Relaxed structures from a DFT study of the gas-phase addition RuO4 + H2S → RuO3(OH)(SH)

They can include metastable forms and fragments. Learned potentials proposed many of the starting structures.

A free molecule (2 H, 4 O, 1 Ru and 1 S atoms, singlet), relaxed in ωB97X-D3(BJ):
8
pbc="F F F"
Ru -0.326 -0.105 0.559
O -0.462 -1.259 -1.03
H -0.758 -0.761 -1.803
O -1.858 0.457 0.288
O 0.358 1.099 1.517
O -0.145 -1.477 1.455
S 1.361 0.505 -0.855
H 1.83 1.541 -0.132

A free molecule (2 H, 4 O, 1 Ru and 1 S atoms, singlet), relaxed in ωB97X-D3(BJ):
8
pbc="F F F"
Ru 0.342 0.233 -0.137
O 0.622 -1.19 -1.37
H -0.213 -1.392 -1.819
O 1.776 -0.467 0.621
O 0.7 1.677 -0.788
O -1.376 -0.154 -0.367
S -0.27 0.546 2.04
H -1.582 0.747 1.82

A free molecule (2 H, 4 O, 1 Ru and 1 S atoms, triplet), relaxed in ωB97X-D3(BJ):
8
pbc="F F F"
Ru 0.394 0.122 -0.115
O 0.654 -1.042 -1.591
H -0.199 -1.246 -2.005
O 1.75 -0.609 0.657
O 0.589 1.633 -0.703
O -1.225 -0.604 0.035
S -0.418 0.57 2.068
H -1.544 1.175 1.654
